PET-OMat-S (machine-learned potential) run on titanium(IV) oxide (No. 12) finished: lowest Γ-point phonon frequency excluding acoustic modes (imaginary reported as negative) = 132.0 cm^-1
PBEsol run on Cs4AuLiAs2 (No. 12) finished: lowest Γ-point phonon frequency excluding acoustic modes (imaginary reported as negative) = 37.02 cm^-1
PET-MAD-S 1.6+D3(BJ) (machine-learned potential) run on cubic titanium disulphide, (110) biaxial strain, ε = -2.25% finished: lowest Γ-point phonon frequency excluding acoustic modes (imaginary reported as negative) = 107.8 cm^-1
SevenNet-0+D3(BJ) (machine-learned potential) run on RbNaCdTe2 (No. 119) finished: lowest Γ-point phonon frequency excluding acoustic modes (imaginary reported as negative) = 46.25 cm^-1
PET-OMAD-S (machine-learned potential) run on HgPb3Se3Te (No. 160), at 6 GPa finished: lowest Γ-point phonon frequency excluding acoustic modes (imaginary reported as negative) = 29.80 cm^-1
MACE-MPA-0 (machine-learned potential) run on Au6LiAg (Cmmm), +1.5% uniaxial strain along [010], other dimensions held finished: lowest Γ-point phonon frequency excluding acoustic modes (imaginary reported as negative) = 44.94 cm^-1
PBEsol run on Os3As2 (No. 164), [0001]–[11-20] shear strain: +1.5% finished: lowest Γ-point phonon frequency excluding acoustic modes (imaginary reported as negative) = 89.74 cm^-1
PBEsol run on Mg4S2SeTe (No. 121) finished: lowest Γ-point phonon frequency excluding acoustic modes (imaginary reported as negative) = 83.63 cm^-1, direction-averaged optical dielectric constant = 4.767, orientationally averaged refractive index in the long-wavelength limit = 2.183, refractive index difference n_e − n_o = 0.013
PET-OMat-S (machine-learned potential) run on W4Al3 (No. 139) finished: lowest Γ-point phonon frequency excluding acoustic modes (imaginary reported as negative) = 82.04 cm^-1
r2SCAN run on BaMgPF (P4/nmm) finished: lowest Γ-point phonon frequency excluding acoustic modes (imaginary reported as negative) = 77.33 cm^-1, direction-averaged optical dielectric constant = 5.079, orientationally averaged refractive index in the long-wavelength limit = 2.254, refractive index difference n_e − n_o = -0.283
LDA run on chalcopyrite zinc germanium diarsenide (No. 122), -3% strain applied along the [100] axis finished: lowest Γ-point phonon frequency excluding acoustic modes (imaginary reported as negative) = 65.68 cm^-1
HSE06 run on TiMoSi (No. 129) finished: lowest Γ-point phonon frequency excluding acoustic modes (imaginary reported as negative) = 139.7 cm^-1